Simulation summary

According to transition-state theory on optB88-vdW//r²SCAN+rVV10, the reaction HfCpCl3 → C5H4Cl3Hf* + H* (by C-H scission; HfCpCl3 = trichloro(cyclopentadienyl)hafnium) at a full inhibitor layer of bis(dimethylamino)dimethylsilane (bound by SiMe2(NMe2)2 → SiC6H17N2* + ½ H2; 1.9 per nm²) on pristine Ru(0001) (1.57 nm² cell, gas at 10 Pa) (remark: not checked against measurements; assumes that the H is carried off; the inhibitors move aside, over an unknown barrier; with estimated vibrations) has a log10 of the net rate per site in s⁻¹, ignoring competing reactions (150 °C) of -10.5, a log10 of the net rate per site in s⁻¹, ignoring competing reactions (250 °C) of -8.9 and a log10 of the net rate per site in s⁻¹, ignoring competing reactions (350 °C) of -7.7.